DFT results

With r2SCAN ΔSCF on r2SCAN+rVV10 geometries, we obtain for a surface O atom (bonded to 3 Al, and to Ti of the adsorbate; 0.1 Å below the adsorbate-free surface's top heavy atom; one of 3 alike) beside intact adsorbed TiF4 on clean α-Al$_2$O$_3$(0001) (adsorbed at a surface density of 0.73 × 10¹⁴ per cm²) (remark: its lab check passed, but had no case like this; partly dissociated, with a bond stretched by over 18%) a BE(O 1s) relative to E$_{vac}$ of the surface prior to adsorption (single-line experimental calibration) of 536.40 eV, a XPS chemical shift of O 1s from the substrate component of 1.07 eV, an initial-state part of BE(O 1s) − BE(substrate O 1s) of 1.15 eV and a final-state (screening) contribution to the O 1s binding energy shift from the substrate line of -0.08 eV.
Calculations on a surface O atom (bonded to H and Si, and to Si of the adsorbate; donating an H bond to O; 0.1 Å below the adsorbate-free surface's top heavy atom) beside intact adsorbed SiF2 on α-SiO$_2$(0001) (quartz) with 9.7 geminal Si–OH groups per nm² (adsorbed at a surface density of 0.70 × 10¹⁴ per cm²) with PBEsol ΔSCF on r2SCAN+rVV10 geometries (remark: its lab check passed, but had no case like this) yield a BE(O 1s) relative to E$_{vac}$ of the surface prior to adsorption (single-line experimental calibration) of 538.76 eV and a XPS chemical shift of O 1s from the substrate component of 0.78 eV.